NbV$_{2}$C$_{2}$ (No. 166) was studied in PBEsol (remark: without LO-TO splitting), where its highest phonon wavenumber at q = 0 (without LO–TO splitting) equals 645 cm-1.

LaPt3Al2 (P6/mmm) (+4.5% shear strain between [0001] and [11-20]) was studied in HSE06 (remark: without LO-TO splitting), where its highest phonon wavenumber at q = 0 (without LO–TO splitting) equals 379 cm-1.